Task: estimate the rev-vdW-DF2 result for Si₃H₈ on MnP-type RhSi(011) (axes b < a < c), Si termination, precovered with 8.8 Cl per nm² (1.58 nm² cell).
Answer: shortest Si-Rh distance (adsorbate Si, surface Rh) 2.54 Å, shortest H-Rh distance (adsorbate H, surface Rh) 1.64 Å, longest Si-H bond length in the adsorbate 1.76 Å and longest Si-Si bond length in the adsorbate 2.39 Å